Relaxed structures from a DFT study of As on N's site at the threading edge (a-type) dislocation in AlN (P63mc)

They can include metastable forms and reference structures, such as a clean host or a free molecule. Learned potentials proposed many of the starting structures, and made any amorphous part.

The defect in the dipole's cell (Al340AsN339), relaxed in r2SCAN:
680
Lattice="26.4386 0 -0.0002 1.6211 26.9622 -0.0001 0 0 9.9566" pbc="T T T"
Al 23.583 18.787 0.094
As 23.717 21.544 1.739
N 8.992 9.05 1.822
N 22.188 16.195 1.845
N 23.612 18.783 1.835
N 20.886 19.085 1.847
N 18.878 0.218 1.901
N 22.174 0.167 1.901
N 25.501 0.277 1.899
N 2.376 0.427 1.899
N 15.574 0.372 1.9
N 5.691 0.596 1.9
N 12.259 0.568 1.9
N 8.975 0.665 1.901
N 20.556 2.823 1.897
N 23.8 2.833 1.897
N 0.643 2.941 1.897
N 17.304 2.909 1.898
N 3.955 3.101 1.899
N 14.008 3.077 1.9
N 7.312 3.303 1.902
N 10.657 3.296 1.903
N 19 5.516 1.894
N 22.182 5.476 1.893
N 25.374 5.517 1.894
N 2.166 5.642 1.899
N 15.793 5.637 1.899
N 5.461 5.854 1.907
N 12.512 5.853 1.907
N 8.986 6.24 1.935
N 20.659 8.182 1.884
N 23.725 8.175 1.885
N 17.616 8.279 1.884
N 26.782 8.263 1.885
N 3.348 8.446 1.882
N 14.63 8.463 1.881
N 6.222 8.736 1.858
N 11.763 8.743 1.858
N 19.215 10.946 1.876
N 22.197 10.872 1.876
N 25.186 10.921 1.877
N 1.702 11.091 1.879
N 16.277 11.134 1.879
N 4.603 11.351 1.874
N 13.379 11.372 1.873
N 7.496 11.606 1.86
N 10.487 11.611 1.859
N 20.719 13.594 1.865
N 23.68 13.572 1.867
N 26.619 13.728 1.874
N 17.81 13.807 1.875
N 3.079 13.994 1.88
N 14.904 14.036 1.876
N 6.001 14.219 1.874
N 11.98 14.234 1.872
N 8.991 14.298 1.87
N 25.137 16.317 1.862
N 19.323 16.46 1.868
N 1.566 16.636 1.883
N 16.423 16.71 1.876
N 4.495 16.86 1.881
N 13.484 16.889 1.877
N 7.484 16.971 1.878
N 10.494 16.979 1.877
N 26.415 19.248 1.884
N 18.022 19.372 1.87
N 2.909 19.491 1.884
N 15.058 19.542 1.879
N 5.927 19.622 1.884
N 12.036 19.644 1.881
N 8.982 19.672 1.883
N 20.068 21.914 1.894
N 27.43 22.027 1.91
N 16.866 22.131 1.89
N 4.211 22.211 1.894
N 7.388 22.31 1.891
N 10.548 22.329 1.89
N 13.703 22.268 1.889
N 22.098 24.5 1.919
N 18.744 24.633 1.9
N 25.528 24.572 1.915
N 2.426 24.721 1.898
N 15.441 24.83 1.896
N 5.716 24.883 1.897
N 8.964 24.97 1.896
N 12.193 24.952 1.896
Al 18.91 2.02 2.477
Al 22.176 1.977 2.476
Al 25.464 2.072 2.477
Al 2.33 2.22 2.478
Al 15.623 2.17 2.477
Al 5.663 2.397 2.478
Al 12.3 2.372 2.478
Al 8.983 2.477 2.478
Al 20.581 4.623 2.479
Al 23.785 4.632 2.479
Al 0.577 4.731 2.48
Al 17.37 4.705 2.479
Al 3.851 4.887 2.483
Al 14.114 4.868 2.482
Al 7.212 5.093 2.502
Al 10.763 5.087 2.502
Al 19.105 7.313 2.482
Al 22.189 7.272 2.481
Al 25.281 7.312 2.482
Al 1.915 7.43 2.486
Al 16.052 7.429 2.484
Al 4.915 7.616 2.488
Al 13.066 7.618 2.486
Al 7.739 7.92 2.494
Al 10.248 7.923 2.494
Al 20.685 9.972 2.48
Al 23.705 9.965 2.48
Al 17.691 10.074 2.481
Al 26.713 10.054 2.482
Al 3.236 10.239 2.482
Al 14.747 10.262 2.479
Al 6.134 10.508 2.477
Al 11.853 10.518 2.476
Al 8.993 10.748 2.475
Al 22.194 12.65 2.475
Al 19.213 12.729 2.477
Al 25.187 12.701 2.478
Al 1.7 12.878 2.481
Al 16.29 12.932 2.477
Al 4.605 13.135 2.48
Al 13.384 13.16 2.477
Al 7.514 13.355 2.481
Al 10.472 13.361 2.479
Al 23.688 15.337 2.466
Al 20.698 15.359 2.473
Al 26.642 15.501 2.481
Al 17.803 15.601 2.473
Al 3.094 15.782 2.481
Al 14.902 15.831 2.476
Al 6.018 15.991 2.482
Al 11.968 16.008 2.479
Al 8.992 16.066 2.481
Al 22.203 17.942 2.457
Al 25.086 18.082 2.471
Al 19.374 18.25 2.461
Al 1.511 18.422 2.481
Al 16.489 18.507 2.474
Al 4.455 18.643 2.482
Al 7.468 18.75 2.48
Al 13.521 18.674 2.477
Al 10.503 18.759 2.478
Al 21.459 20.755 2.512
Al 25.969 20.953 2.515
Al 18.382 21.141 2.461
Al 2.673 21.264 2.469
Al 15.241 21.324 2.47
Al 5.83 21.403 2.476
Al 12.108 21.428 2.474
Al 8.974 21.456 2.476
Al 20.357 23.699 2.466
Al 23.83 23.774 2.499
Al 27.249 23.824 2.468
Al 17.037 23.913 2.47
Al 4.114 23.995 2.474
Al 7.36 24.098 2.475
Al 10.573 24.119 2.475
Al 13.786 24.056 2.473
Al 22.123 26.31 2.473
Al 18.811 26.431 2.474
Al 25.489 26.382 2.466
Al 2.373 26.515 2.474
Al 15.497 26.624 2.474
Al 5.687 26.676 2.475
Al 8.966 26.768 2.475
Al 12.219 26.751 2.475
N 7.707 7.83 4.346
N 10.279 7.831 4.345
N 8.993 10.717 4.331
N 23.696 15.319 4.35
N 22.181 17.905 4.316
N 25.086 18.103 4.345
N 19.358 18.215 4.339
N 18.917 2.028 4.389
N 22.178 1.992 4.389
N 25.465 2.099 4.385
N 2.331 2.25 4.387
N 15.624 2.193 4.389
N 5.666 2.425 4.392
N 12.296 2.397 4.393
N 8.983 2.5 4.393
N 20.584 4.632 4.383
N 23.784 4.645 4.382
N 17.376 4.715 4.384
N 0.573 4.75 4.383
N 3.846 4.91 4.388
N 14.119 4.886 4.389
N 7.227 5.124 4.396
N 10.748 5.118 4.396
N 19.111 7.309 4.374
N 22.19 7.272 4.374
N 25.277 7.313 4.374
N 1.901 7.425 4.372
N 16.068 7.417 4.372
N 4.883 7.592 4.366
N 13.098 7.59 4.365
N 20.684 9.962 4.368
N 23.707 9.957 4.368
N 26.718 10.044 4.369
N 17.686 10.057 4.368
N 3.24 10.222 4.369
N 14.742 10.239 4.367
N 6.138 10.481 4.357
N 11.848 10.488 4.356
N 22.194 12.637 4.361
N 19.201 12.711 4.362
N 25.198 12.688 4.364
N 1.712 12.866 4.369
N 16.273 12.907 4.365
N 4.618 13.116 4.366
N 13.368 13.136 4.364
N 7.522 13.335 4.355
N 10.463 13.34 4.354
N 20.69 15.341 4.352
N 26.645 15.503 4.367
N 17.787 15.574 4.36
N 3.1 15.769 4.37
N 14.887 15.808 4.366
N 6.024 15.977 4.366
N 11.958 15.992 4.364
N 8.99 16.054 4.363
N 1.491 18.428 4.371
N 16.483 18.488 4.367
N 4.449 18.635 4.375
N 7.466 18.745 4.372
N 13.516 18.663 4.37
N 10.5 18.753 4.371
N 21.48 20.74 4.39
N 18.391 21.141 4.379
N 2.661 21.272 4.379
N 15.246 21.326 4.379
N 5.825 21.41 4.381
N 12.109 21.433 4.379
N 8.972 21.462 4.379
N 20.375 23.715 4.392
N 17.043 23.933 4.387
N 27.265 23.854 4.384
N 4.115 24.016 4.387
N 7.36 24.115 4.385
N 10.574 24.134 4.383
N 13.788 24.072 4.384
N 22.15 26.29 4.397
N 25.489 26.404 4.378
N 2.376 26.549 4.387
N 18.816 26.453 4.391
N 15.496 26.649 4.389
N 5.69 26.703 4.388
N 8.967 26.79 4.388
N 12.218 26.772 4.388
N 25.891 21.054 4.465
N 23.904 23.653 4.467
Al 5.448 5.864 4.943
Al 12.526 5.86 4.942
Al 8.989 6.297 4.863
Al 8.993 8.991 4.944
Al 20.894 19.056 4.935
Al 20.112 21.892 4.94
Al 18.886 0.223 4.964
Al 22.178 0.188 4.965
Al 25.505 0.313 4.965
Al 15.574 0.395 4.964
Al 2.382 0.462 4.966
Al 5.695 0.621 4.964
Al 12.259 0.589 4.963
Al 8.977 0.684 4.963
Al 20.557 2.841 4.965
Al 17.306 2.925 4.964
Al 23.801 2.857 4.964
Al 0.644 2.97 4.964
Al 3.956 3.131 4.962
Al 14.009 3.1 4.962
Al 7.314 3.33 4.956
Al 10.658 3.321 4.956
Al 19.005 5.526 4.963
Al 22.182 5.488 4.964
Al 25.37 5.532 4.963
Al 15.805 5.645 4.959
Al 2.156 5.657 4.96
Al 20.66 8.181 4.967
Al 23.724 8.177 4.967
Al 17.62 8.272 4.967
Al 26.779 8.262 4.968
Al 3.341 8.436 4.969
Al 14.637 8.446 4.967
Al 6.226 8.702 4.959
Al 11.759 8.707 4.958
Al 19.209 10.936 4.968
Al 22.196 10.866 4.968
Al 25.191 10.915 4.97
Al 1.709 11.081 4.97
Al 16.268 11.115 4.966
Al 4.615 11.33 4.967
Al 13.367 11.348 4.965
Al 7.508 11.577 4.964
Al 10.477 11.582 4.963
Al 20.714 13.586 4.969
Al 23.684 13.565 4.968
Al 26.624 13.724 4.972
Al 17.795 13.786 4.964
Al 3.093 13.976 4.969
Al 14.889 14.013 4.965
Al 6.015 14.198 4.969
Al 11.967 14.213 4.966
Al 8.992 14.281 4.966
Al 22.194 16.192 4.967
Al 25.115 16.333 4.974
Al 19.313 16.44 4.957
Al 1.567 16.627 4.973
Al 16.415 16.688 4.964
Al 4.502 16.842 4.973
Al 13.476 16.871 4.968
Al 7.487 16.958 4.97
Al 10.491 16.967 4.969
Al 23.559 18.803 5.013
Al 26.371 19.245 4.992
Al 18.039 19.348 4.962
Al 2.895 19.48 4.979
Al 15.064 19.529 4.968
Al 5.924 19.616 4.973
Al 12.038 19.638 4.969
Al 8.982 19.668 4.97
Al 16.881 22.132 4.959
Al 27.476 22.072 4.976
Al 4.213 22.222 4.97
Al 7.389 22.318 4.969
Al 10.551 22.336 4.968
Al 13.709 22.273 4.966
Al 22.104 24.456 4.969
Al 18.75 24.647 4.965
Al 25.584 24.624 4.962
Al 2.443 24.761 4.969
Al 15.444 24.847 4.965
Al 5.722 24.906 4.968
Al 8.967 24.987 4.966
Al 12.195 24.967 4.965
Al 24.345 21.958 5.202
N 6.221 8.738 6.837
N 11.762 8.743 6.836
N 8.992 9.05 6.801
N 7.495 11.607 6.838
N 10.487 11.611 6.837
N 20.726 13.61 6.846
N 23.679 13.59 6.845
N 8.99 14.298 6.849
N 22.205 16.243 6.828
N 19.315 16.448 6.841
N 25.104 16.389 6.846
N 20.84 19.027 6.797
N 23.579 19.034 6.779
N 26.412 19.285 6.849
N 20.048 21.917 6.847
N 18.892 0.196 6.88
N 22.181 0.156 6.882
N 25.51 0.29 6.876
N 2.381 0.434 6.876
N 15.577 0.368 6.878
N 5.693 0.598 6.878
N 12.26 0.568 6.878
N 8.976 0.666 6.879
N 20.557 2.82 6.875
N 23.8 2.832 6.876
N 0.646 2.946 6.875
N 17.308 2.902 6.877
N 3.957 3.104 6.877
N 14.009 3.076 6.878
N 7.313 3.304 6.88
N 10.658 3.296 6.881
N 19.001 5.515 6.873
N 22.182 5.476 6.871
N 25.373 5.518 6.873
N 2.166 5.645 6.877
N 15.795 5.635 6.877
N 5.461 5.856 6.885
N 12.513 5.852 6.886
N 8.987 6.24 6.913
N 20.66 8.183 6.863
N 23.725 8.178 6.863
N 17.617 8.28 6.863
N 26.781 8.266 6.864
N 3.346 8.45 6.86
N 14.63 8.461 6.86
N 22.198 10.878 6.854
N 25.184 10.929 6.856
N 19.217 10.951 6.855
N 1.697 11.101 6.858
N 16.277 11.133 6.857
N 4.601 11.353 6.852
N 13.379 11.371 6.851
N 17.808 13.803 6.852
N 26.607 13.753 6.855
N 3.075 13.999 6.857
N 14.904 14.035 6.855
N 5.999 14.219 6.852
N 11.98 14.234 6.85
N 1.558 16.652 6.859
N 16.423 16.708 6.855
N 4.491 16.861 6.859
N 13.483 16.889 6.855
N 7.482 16.97 6.857
N 10.493 16.979 6.855
N 18.015 19.368 6.853
N 2.906 19.497 6.865
N 15.053 19.543 6.856
N 5.927 19.622 6.863
N 12.034 19.644 6.86
N 8.981 19.672 6.861
N 16.857 22.133 6.863
N 27.507 22.07 6.859
N 4.225 22.215 6.87
N 7.391 22.31 6.869
N 10.548 22.33 6.868
N 13.7 22.269 6.867
N 22.129 24.43 6.878
N 18.75 24.625 6.88
N 25.596 24.618 6.856
N 2.445 24.739 6.877
N 15.442 24.83 6.874
N 5.722 24.887 6.874
N 8.965 24.971 6.874
N 12.193 24.953 6.874
N 24.349 21.956 7.08
Al 20.711 15.38 7.449
Al 22.232 18.005 7.418
Al 25.039 18.185 7.428
Al 26.031 21.034 7.405
Al 18.347 21.139 7.447
Al 15.235 21.324 7.449
Al 23.926 23.78 7.389
Al 17.035 23.913 7.449
Al 18.917 2.008 7.455
Al 22.176 1.973 7.455
Al 25.468 2.08 7.457
Al 2.333 2.225 7.457
Al 15.625 2.167 7.456
Al 5.664 2.399 7.456
Al 12.3 2.372 7.456
Al 8.983 2.478 7.456
Al 20.581 4.62 7.457
Al 23.784 4.632 7.457
Al 0.578 4.734 7.459
Al 17.372 4.702 7.457
Al 3.852 4.889 7.461
Al 14.115 4.867 7.46
Al 7.213 5.094 7.48
Al 10.764 5.086 7.48
Al 19.106 7.312 7.46
Al 22.189 7.273 7.459
Al 25.281 7.314 7.461
Al 1.915 7.433 7.464
Al 16.053 7.429 7.462
Al 4.915 7.618 7.466
Al 13.067 7.618 7.465
Al 7.738 7.921 7.472
Al 10.247 7.923 7.472
Al 20.687 9.975 7.458
Al 23.705 9.968 7.459
Al 17.692 10.076 7.459
Al 26.711 10.059 7.461
Al 3.233 10.244 7.46
Al 14.747 10.261 7.457
Al 6.133 10.51 7.456
Al 11.852 10.518 7.454
Al 8.992 10.748 7.453
Al 19.217 12.736 7.455
Al 22.197 12.657 7.454
Al 25.184 12.71 7.457
Al 1.691 12.892 7.458
Al 16.289 12.93 7.455
Al 4.601 13.138 7.458
Al 13.383 13.16 7.455
Al 7.513 13.355 7.459
Al 10.471 13.361 7.458
Al 23.687 15.356 7.452
Al 26.618 15.539 7.455
Al 17.8 15.592 7.452
Al 3.084 15.788 7.46
Al 14.901 15.83 7.454
Al 6.015 15.991 7.46
Al 11.967 16.007 7.457
Al 8.991 16.066 7.459
Al 19.346 18.218 7.454
Al 1.498 18.437 7.466
Al 16.48 18.505 7.453
Al 4.452 18.643 7.46
Al 7.468 18.749 7.458
Al 13.518 18.674 7.455
Al 10.502 18.758 7.457
Al 21.257 20.663 7.474
Al 2.694 21.273 7.459
Al 5.836 21.404 7.455
Al 12.107 21.428 7.452
Al 8.975 21.456 7.454
Al 20.362 23.688 7.454
Al 27.279 23.846 7.452
Al 4.123 24 7.454
Al 7.363 24.098 7.454
Al 10.574 24.119 7.453
Al 13.786 24.056 7.451
Al 22.141 26.275 7.453
Al 18.815 26.425 7.453
Al 25.506 26.393 7.458
Al 2.381 26.527 7.455
Al 15.498 26.624 7.453
Al 5.69 26.679 7.454
Al 8.967 26.769 7.454
Al 12.22 26.751 7.453
N 16.068 7.418 9.35
N 4.883 7.592 9.343
N 13.098 7.59 9.344
N 7.707 7.83 9.324
N 10.278 7.831 9.323
N 20.684 9.963 9.346
N 23.707 9.958 9.346
N 26.717 10.045 9.347
N 17.687 10.059 9.346
N 3.24 10.223 9.346
N 14.742 10.239 9.346
N 6.138 10.481 9.335
N 11.848 10.488 9.335
N 8.993 10.717 9.309
N 22.196 12.641 9.339
N 19.204 12.715 9.34
N 25.196 12.691 9.341
N 1.71 12.869 9.345
N 16.274 12.908 9.344
N 4.618 13.116 9.344
N 13.369 13.137 9.342
N 7.522 13.335 9.333
N 10.463 13.34 9.332
N 23.697 15.328 9.329
N 20.696 15.351 9.326
N 26.643 15.509 9.337
N 17.789 15.575 9.34
N 3.099 15.77 9.348
N 14.888 15.809 9.344
N 6.024 15.977 9.344
N 11.958 15.992 9.342
N 8.991 16.054 9.342
N 22.204 17.936 9.277
N 25.086 18.126 9.3
N 19.368 18.216 9.333
N 16.485 18.488 9.344
N 13.517 18.663 9.348
N 10.501 18.753 9.349
N 21.411 20.741 9.268
N 25.983 21.04 9.292
Al 24.259 21.911 9.307
N 23.9 23.771 9.282
N 18.916 2.03 9.365
N 22.178 1.993 9.365
N 25.466 2.098 9.365
N 2.332 2.249 9.366
N 15.623 2.193 9.367
N 5.667 2.425 9.371
N 12.296 2.397 9.371
N 8.983 2.5 9.371
N 20.584 4.633 9.361
N 23.784 4.646 9.36
N 17.376 4.716 9.362
N 0.573 4.75 9.362
N 3.846 4.91 9.366
N 14.119 4.886 9.367
N 7.227 5.125 9.374
N 10.748 5.118 9.374
N 19.111 7.309 9.352
N 22.19 7.273 9.352
N 25.277 7.313 9.352
N 1.9 7.425 9.35
N 1.491 18.428 9.354
N 4.45 18.635 9.352
N 7.467 18.745 9.351
N 18.381 21.147 9.359
N 2.665 21.279 9.373
N 15.244 21.327 9.358
N 5.826 21.411 9.361
N 12.109 21.433 9.357
N 8.973 21.462 9.358
N 20.382 23.717 9.374
N 17.042 23.933 9.365
N 27.251 23.853 9.376
N 4.114 24.018 9.367
N 7.36 24.115 9.363
N 10.573 24.134 9.362
N 13.788 24.072 9.363
N 22.144 26.298 9.37
N 25.494 26.401 9.374
N 2.376 26.548 9.367
N 18.815 26.454 9.367
N 15.496 26.65 9.367
N 5.69 26.704 9.367
N 8.967 26.79 9.366
N 12.218 26.772 9.366
Al 8.989 6.297 9.841
Al 18.885 0.226 9.94
Al 22.176 0.189 9.938
Al 25.504 0.308 9.945
Al 15.573 0.396 9.942
Al 2.381 0.461 9.945
Al 5.694 0.621 9.943
Al 12.259 0.59 9.942
Al 8.977 0.684 9.941
Al 20.556 2.841 9.942
Al 17.306 2.926 9.941
Al 23.802 2.856 9.942
Al 0.644 2.969 9.943
Al 3.955 3.13 9.941
Al 14.009 3.1 9.94
Al 7.314 3.33 9.934
Al 10.658 3.321 9.934
Al 19.005 5.526 9.941
Al 22.182 5.489 9.942
Al 25.37 5.532 9.941
Al 15.805 5.645 9.937
Al 2.155 5.657 9.938
Al 5.448 5.864 9.921
Al 12.526 5.86 9.92
Al 20.66 8.182 9.945
Al 23.724 8.178 9.945
Al 17.62 8.273 9.945
Al 26.778 8.262 9.946
Al 3.341 8.436 9.946
Al 14.638 8.446 9.945
Al 6.226 8.702 9.937
Al 11.759 8.707 9.936
Al 8.993 8.991 9.923
Al 19.21 10.938 9.946
Al 22.196 10.868 9.946
Al 25.19 10.916 9.948
Al 1.708 11.082 9.947
Al 16.268 11.115 9.945
Al 4.615 11.33 9.945
Al 13.367 11.348 9.943
Al 7.508 11.577 9.942
Al 10.477 11.582 9.942
Al 20.716 13.592 9.944
Al 23.684 13.57 9.948
Al 26.623 13.728 9.947
Al 17.797 13.787 9.944
Al 3.092 13.976 9.947
Al 14.889 14.013 9.943
Al 6.014 14.198 9.947
Al 11.968 14.213 9.945
Al 8.992 14.281 9.944
Al 22.198 16.211 9.941
Al 25.119 16.345 9.947
Al 19.316 16.44 9.942
Al 16.416 16.688 9.943
Al 13.477 16.871 9.946
Al 7.487 16.958 9.948
Al 10.492 16.967 9.947
Al 20.909 19.072 9.929
Al 18.041 19.351 9.942
Al 15.066 19.53 9.947
Al 12.038 19.638 9.948
Al 8.982 19.668 9.949
Al 20.11 21.898 9.938
Al 16.876 22.135 9.946
Al 7.389 22.319 9.948
Al 10.551 22.336 9.946
Al 13.708 22.273 9.946
Al 22.135 24.463 9.94
Al 18.752 24.649 9.943
Al 25.536 24.599 9.95
Al 2.434 24.756 9.947
Al 15.444 24.848 9.943
Al 5.721 24.906 9.946
Al 8.967 24.987 9.945
Al 12.194 24.968 9.944
Al 1.566 16.628 9.951
Al 4.502 16.843 9.95
Al 26.371 19.275 9.951
Al 2.896 19.481 9.955
Al 5.924 19.616 9.951
Al 27.444 22.056 9.952
Al 4.213 22.224 9.951
